Within MACE-MPA-0 (machine-learned potential), a neutral H interstitial in SrTcO3 in Imma (30-atom cell, from the pure elements) is found to have an energy of formation of 0.87 eV.